{"compound": "Si(100) (2×1) reconstructed surface with every dimer atom capped by one Cl", "system": "reaction SiH3Me → SiH2Me* + H* (opening one of the surface's Si-Si bonds; SiH3Me = methylsilane), A = 1.18 nm² per cell", "method": "ωB97M-V//r²SCAN+rVV10", "remark": "r2SCAN+rVV10 missed its lab check on barriers; a higher saddle may lie on the way", "E_a from the adsorbed state [eV]": 2.33, "E_TS relative to the separated reactants [eV]": 2.11}
{"compound": "α-cristobalite SiO2(101) with 4.9 single silanols per nm²", "system": "reaction O-SiHCl2* + NH2 → O-SiCl2* + NH3 (hydrogen abstraction by a radical; following O-H* + SiHCl3 → O-SiHCl2* + HCl; the grafted Si is bonded to one O of the surface), 1.63 nm² cell", "method": "RPBE//r²SCAN+rVV10", "remark": "not checked against measurements; depends by tenths of an eV on whether the radical is hydrogen-bonded; depends on whether the radical takes a hydrogen bond", "E_a (from the adsorbed state) [eV]": 0.07, "TS energy relative to isolated reactants [eV]": 0.07, "backward activation energy from the adsorbed product complex [eV]": 0.93, "overall activation energy (maximum energy increase from any state to any later state, including desorption) [eV]": 0.07}